DFT results

Compound  Symmetry  System  Method  Remark  Calculated VBM–CBM gap [eV]
VRh3 intermetallic  Pm-3m, no. 221  -1.5% uniaxial strain along [111]  HSE12  -  0.0
Ba3Rh6ZnCd2 intermetallic  C2/m, no. 12  -  PBEsol  doubtful: it relaxed to a cell whose proportions differ from the given one's by over 8%  0.0